Calculations on neutral antisite aluminum on the platinum sublattice in Al2PdPtLa (No. 129) (30-atom supercell, referenced to the pure elements) with r²SCAN+SOC (remark: doubtful: it includes the strain energy of another functional's geometry) yield a ΔEf of 2.0 eV.

Calculations on Al4Co6Rh5Ag (No. 8) with PET-OMat-S (machine-learned potential) yield a Hill-averaged shear modulus GH of 67.76 GPa, an aggregate Young's modulus Y (VRH) of 179.7 GPa, a highest Gamma-point phonon wavenumber of the calculated cell of 361.6 cm^-1, a VRH Poisson's ratio of 0.326, a longitudinal sound velocity vl (polycrystalline) of 5.521 km s⁻¹ and a vt (polycrystal) of 2.805 km s⁻¹.

Calculations on a neutral Mn-on-Sn antisite in Zr6MnSn2 (P-62m) (27-atom cell, from the pure elements) with HSE06 hybrid DFT (remark: doubtful: it includes the strain energy of another functional's geometry) yield a ΔEf of -0.9 eV.

With PET-OMAD-S (machine-learned potential), we obtain for ordered HgSe0.2Te0.8 (No. 82) a frequency of the lowest Γ-point optical mode (negative values denote imaginary frequencies) of 17.85 cm^-1.

With mBJ, we obtain for TiBaAsPO8 (No. 143) (remark: doubtful) an electron effective mass of 5.74 m_0.

Calculations on the (110) surface of Ag2In3 (C2/m) (9.0 Å film) with HSEsol (remark: doubtful: it includes the strain energy of another functional's geometry) yield a specific surface energy of 0.6 J m⁻².

With r2SCAN meta-GGA, we obtain for Ti4Tl3InSn4 (Cm) (remark: doubtful: the cell and its end members may not have kept one structure) a formation energy referenced to the Cmcm phases of TiInSn and TiTlSn of 71.81 meV/atom.

Calculations on the (100) surface of SrRbSb (No. 129) (8.4 Å thick) with HSEsol yield a valence band maximum below the vacuum level of 3.6 eV.

With DFT-LDA, we obtain for the (11-20) surface of Li2BaCaP2 (P-3m1) (4.4 Å film) a valence band maximum below the vacuum level of 2.8 eV.

With DFT (PBEsol), we obtain for gallium substituting for zinc (next to 1 S and 3 Se) in ZnMgSSe (No. 6) (with 25% gallium) a computed widest band gap in the vicinity of the Fermi level of 1.353 eV and a computed HOMO-LUMO energy gap ΔEHL of 0.000 eV.

Calculations on the (110) surface of GaCoMn (No. 107) (10.4 Å thick) with PET-OMat-S (machine-learned potential) yield a specific surface energy of 1.3 J m⁻².

Calculations on Cr2InCl6 (P-31m) with DFT-LDA yield a density of states within about 0.2 eV of the Fermi energy of 0.728 states/eV per atom, a spin polarization around the Fermi energy of 100 % and a max. atomic spin moment ms of 3.571 μB.

Calculations on the (100) surface of In2ScY2 (No. 127) (3.9 Å thick) with HSE06 hybrid DFT (remark: doubtful: it includes the strain energy of another functional's geometry) yield a specific surface energy of 1.4 J m⁻².

Calculations on the (101) surface of Ta4NiP (P4/mcc) (3.8 Å film) with HSEsol yield a WF of 4.1 eV.

With DFT (PBEsol), we obtain for silver substituting for gold in GaAu2Ba5 (No. 69) (1/8 substitution) a lattice parameter a of 12.31 angstrom, a lattice constant b of 12.31 angstrom, a unit-cell parameter c of 15.48 angstrom, a mean dopant–nearest-neighbour distance of 2.885 angstrom and a change in average atomic volume of 0.398 %.

Calculations on the (100) surface of Rh2CeGe2 (No. 139) (4.1 Å thick) with DFT-LDA (remark: doubtful) yield a net spin moment of 0.1 Bohr magnetons per atom.

With r2SCAN meta-GGA, we obtain for the (100) surface of AlCa2F8 (No. 12) (13.1 Å thick) a mean nearest-neighbor separation of 1.959 angstrom, a slab thickness between the outermost nuclei of 11.12 angstrom and a minimum interatomic distance of 1.774 angstrom.

Calculations on the (11-20) surface of Ga2AlB2As5 (R3m) (3.7 Å film) with DFT-LDA yield an E_vac − E_CBM of 4.1 eV.

Calculations on NbCa2N3 (No. 15) with PET-OMat-S (machine-learned potential) yield a volume of 16 Å3/atom.

Calculations on AgZn2F5 (No. 63) with r2SCAN meta-GGA yield a volume of 13 Å3/atom.

With MS-PBEl, we obtain for neutral antisite zirconium on the indium sublattice in InPdZr6 (No. 200) (32-atom supercell, referenced to the pure elements) (remark: doubtful: it includes the strain energy of another functional's geometry) a ΔEf of 1.6 eV.

Calculations on CrKS2O8 (No. 147) with HSE06 hybrid DFT yield a computed widest band gap in the vicinity of the Fermi level of 5.059 eV, a computed HOMO-LUMO energy gap ΔEHL of 5.059 eV and a max. atomic spin moment ms of 2.602 μB.

Calculations on Sr3Ti2RhO9 (P-3m1) with DFT (PBEsol) yield a density of states within about 0.4 eV of the Fermi energy of 0.269 states/eV per atom, a spin polarization around the Fermi energy of -32.10 % and a max. atomic spin moment ms of 0.503 μB.

Calculations on Zn3TlInSe6 (R3) with DFT (PBEsol) yield an electron effective mass of 0.06 m_0.